First-principles data

compound, case, method, remark, "lowest single-hop barrier (charge +1, the proton moves to another O) [eV]"
H_i in low-density a-InGaZnO₄ (ρ = 5.53 g/cm³), mean over sites, HSE06 hybrid DFT, a learned potential made the glass; not checked against measurements, 0.68